| crystal | space group | system | experiment | functional | remark | result |
|---|---|---|---|---|---|---|
| TiNb$_2$Al$_9$(100) slab | No. 12 | 20.4 Å film | - | PET-OMat-S (machine-learned potential) | - | specific surface energy 1.6 J m⁻² |
| Ga$_2$AlAs$_2$Sb | No. 44 | neutral Al monovacancy, 30-atom cell | - | PBEsol+D3(BJ) | - | calculated electronic gap between occupied and empty levels 0.000 eV |
| CrSi | P213 | (001) surface, 4.5 Å film | - | DFT-PBEsol | doubtful | average nearest-neighbor distance 2.246 angstrom; extent of the slab's atomic coordinates along the surface normal 2.739 angstrom; smallest interatomic separation 2.156 angstrom |
| RuCoSi$_2$ | - | (100) surface slab, about 9 Å thick, with Pt for the outermost Ru | - | DFT-PBE | - | mean density of states in a window of roughly ±0.2 eV centred on E$_F$ 0.622 states/eV per atom; spin polarisation near the Fermi level 13.05 %; maximum site-projected spin moment 0.533 μ_B |
| Al | No. 225 | - | bulk modulus = 72.2 GPa (300 K) | EAM (force field) | - | bulk modulus B$_0$ 75 GPa |
| Ga$_2$TeSe | - | freestanding sheet | - | PET-OMat-S (machine-learned potential) | - | enthalpy of mixing from the two-dimensional end members GaTe and GaSe of the same structure type 10.86 meV atom⁻¹ |
| NiPdSi$_2$(100) slab | No. 31 | 10.2 Å film | - | AM05 | - | work function 4.6 eV |
| InBPSb(11$\bar{2}$0) slab | No. 156 | 3.9 Å film | - | WC | doubtful: it includes the strain energy of another functional's geometry | specific surface energy 0.5 J m⁻² |
| Ba$_2$AlNbO$_6$ | No. 123 | neutral O monovacancy (next to 1 Al and 1 Nb), 30-atom cell | - | DFT-PBE | doubtful: the moment doesn't fit the electron count, so bands are partly filled on this k-mesh | net spin magnetisation per cell 1 μ_B; maximum site-projected spin moment 0.070 μ_B |
| Al$_2$PAs(11$\bar{2}$0) slab | No. 156 | 15.7 Å film | - | HSE06@PBE | - | calculated bandgap energy 2.3 eV |
| YZnAsO(100) slab | No. 129 | 5.9 Å film | - | DFT (LDA) | - | EA 3.4 eV |
| AgCuAl$_2$(110) slab | No. 99 | 9.9 Å film | - | DFT-r2SCAN | - | work function 4.4 eV |